DFT results

| Compound | Space group | System | Theory | Remark | Result |
|---|---|---|---|---|---|
| LaGaAlSb<sub>3</sub> | P3m1, No. 156 | constrained to the InGaAlSb<sub>3</sub> lattice | DFT-PBEsol | doubtful | density of states within about 0.2 eV of the Fermi level 0.034 states/eV per atom |
| TiWN<sub>2</sub> | R-3m, No. 166 | constrained to the TiNbN<sub>2</sub> lattice | DFT-PBE | - | density of states within about 0.2 eV of the Fermi level 0.565 states/eV per atom; mean Fermi velocity 5.802 10⁵ m/s |
| V<sub>2</sub>S<sub>3</sub>Se | P3m1, No. 156 | constrained to the Hf<sub>2</sub>S<sub>3</sub>Se lattice | PBE+D3(BJ) | doubtful | density of states within about 0.2 eV of the Fermi level 0.424 states/eV per atom; spin polarisation near the Fermi level 44.98 % |
| Zr<sub>3</sub>TiN<sub>4</sub> | R-3m, No. 166 | - | DFT-PBEsol | - | density of states within about 0.2 eV of the Fermi level 0.329 states/eV per atom |